We ran DFT (PBEsol) on tetragonal PdCo5FeMn (P4/mmm) and found that its net magnetization is 1.34 μB per atom. When a two-dimensional structure of rhombohedral Mn2SbPSe6 (R3) (layer count 2) is calculated with DFT (PBEsol), the net magnetization is 0.80 μB per atom.